| Compound | System | Method | Remark | log10 k_fwd (s⁻¹) at 200 °C | log10 k_fwd (s⁻¹) at 300 °C | log10 k_fwd (s⁻¹) at 400 °C | log10 of the backward rate constant in site⁻¹ s⁻¹ at 300 °C and unit coverages |
|---|---|---|---|---|---|---|---|
| loss of one O atom from adsorbed HCHO to the Ru(0001) surface, leaving CH2* and O*, at a PF3 precoverage of 2.9 per nm² | surface cell area 1.02 nm² | harmonic transition-state theory on r2SCAN+rVV10//rev-vdW-DF2 | the same calculation in rev-vdW-DF2 missed its lab check on clean surfaces' barriers | 3.9 | 5.6 | 6.8 | -5.6 |